According to DFT (PBEsol), YAu4Ag2 (I4/mmm, No. 139) has a mean atomic volume of 18.7 Å³/atom.
According to vdW-DF3-opt1, RuRh8 (I4/mmm) has a N(E) within ~0.2 eV of E_F of 1.139 states/eV per atom.